HSE06 predicts that interstitial O near the interface of SiO2 on Si0.75Ge0.25(001) strained to Si (0.8 Å into the Si0.75Ge0.25 from interface 2, bonded to 2 Si at charge 0, bonded to 2 Si at charge -2) (remark: one site in one model; shallow levels aren't counted) has an equilibrium defect charge state across the full band gap of Si₀.₇₅Ge₀.₂₅ of 0.00 e.
TASK gives substitutional P on the Si sublattice with added H, near the interface of HfO₂/SiO₂ on Si₀.₇₅Ge₀.₂₅(001) with the in-plane lattice constant of Si (7.3 Å into the Si0.75Ge0.25 from interface 1, the upper (001) face of Si0.75Ge0.25 against SiO2) (remark: one site in one model; shallow levels aren't counted; the passivant doesn't stay bonded at the defect; its depth differs with its charge) an equilibrium defect charge state across the full band gap of Si₀.₇₅Ge₀.₂₅ of 0.00 e.